r2SCAN predicts that Sc diffusion along the coincidence interface of Rh(111) with Al-terminated α-Al2O3(0001) (matched at 3:1 surface cells, rotated by 30°, Al2O3 strained by -2.2% and -2.2%) (remark: this method missed its lab check; an idealized interface; the cell's two interfaces act on each other across the thin layer) has a migration barrier of the pair of substitutional Sc and a vacancy on Rh sites (along [-101]) of 1.99 eV and a migration barrier of the pair of substitutional Sc and a vacancy on Rh sites (along [1-21]) of 1.99 eV.